First-principles data

According to PET-OMat-S (machine-learned potential), NiCo3B4 (Pm, no. 6) has a ΔHf of -0.35 eV atom⁻¹.

According to DFT-PBEsol, ordered Mg0.6Zn0.3Hg0.1S0.2Te0.8 (Cm, no. 8) has a ΔHf of -0.64 eV atom⁻¹.

At the OFR2 level, ordered Sc2CS0.5Se0.5 (P-6m2, no. 187) (remark: doubtful: it includes the strain energy of another functional's geometry) shows a ΔHf of -1.44 eV atom⁻¹.

According to DFT-r2SCAN, Zr3Ir2RhAl3 (P-62m) has a ΔHf of -0.99 eV atom⁻¹.

At the DFT (LDA) level, TaAs2 (I4/mmm, no. 139) (remark: doubtful: it includes the strain energy of another functional's geometry) shows a ΔHf of -0.32 eV atom⁻¹.

At the DFT-PBEsol level, Cs2TaVCl12 (P2/m) shows a ΔHf of -1.48 eV atom⁻¹.

At the DFT-HSE06 level, Ag2SrSeTe (P3m1, no. 156) shows a ΔHf of -0.96 eV atom⁻¹.

According to DFT (LDA), ordered Sn0.4Si0.6 (I-4m2, no. 119) has a ΔHf of 0.14 eV atom⁻¹.